MS-B86bl predicts that Co$_4$Al$_3$Si (P4/mmm) (at 10 GPa) has a N(E) within ~0.2 eV of E$_F$ of 0.306 states/eV per atom, a spin polarisation of the electronic states near the Fermi level of 62.46 % and a largest local spin magnetic moment μ$_{spin}$ of 0.617 μB.
DFT (PBEsol) gives Ni$_2$In$_3$Bi (Fmm2) a volume per atom of 18.8 Å³ per atom.
PET-MAD-S 1.6 (machine-learned potential) gives TiNi$_3$SiGe (P$\bar{6}$m2) (at 6 GPa) a volume per atom of 12.0 Å³ per atom.
HSE06 hybrid DFT predicts that Hg2GeTe4 (I-4) has a volume per atom of 33.5 Å³ per atom.
r2SCAN+D3(BJ) predicts that TiMo$_2$S$_8$ (P$\bar{3}$m1) has a formation energy from the elements of -0.56 eV atom⁻¹.
DFT (PBEsol) gives Au$_3$Al (I4/mmm) a volume per atom of 16.4 Å³ per atom.
MS0 gives Ba$_2$AgIn$_7$ (P$\bar{4}$m2) a N(E) within ~0.2 eV of E$_F$ of 0.365 states/eV per atom.
rev-vdW-DF2 predicts that CuGeS$_3$ (P2$_1$/m) has a formation energy from the elements of -0.31 eV atom⁻¹.
r2SCAN meta-GGA predicts that LiAgNaTaTe$_4$ (P222) has a formation energy from the elements of -0.62 eV atom⁻¹.
DFT (PBEsol) predicts that SrCaHf2O6 (I-42m) has a volume per atom of 13.1 Å³ per atom.
HSE06 hybrid DFT predicts that Cd$_4$ZnHgSe$_5$Te (Cm) (-1.5% [001] uniaxial strain) has a volume per atom of 28.9 Å³ per atom.
r2SCAN meta-GGA gives FePt3Ni12 (P4/mmm) a volume per atom of 11.6 Å³ per atom.
PET-MAD-S 1.6 (machine-learned potential) predicts that Cu$_2$AuGaSe$_4$ (I$\bar{4}$2m) has a formation energy from the elements of -0.29 eV atom⁻¹.
optB88-vdW gives ordered MoPtSe$_{2.5}$Te$_{1.5}$ (Pm) a computed E$_g$ of 0.00 eV.
PET-OMat-S (machine-learned potential) predicts that VMo2SiN2 (P4mm) (remark: without LO-TO splitting) has a maximum zone-center phonon frequency (no LO-TO splitting) of 571 cm-1.
r2SCAN meta-GGA gives Cs$_2$PdHgBr$_6$ (I4/mmm) a formation energy from the elements of -1.28 eV atom⁻¹.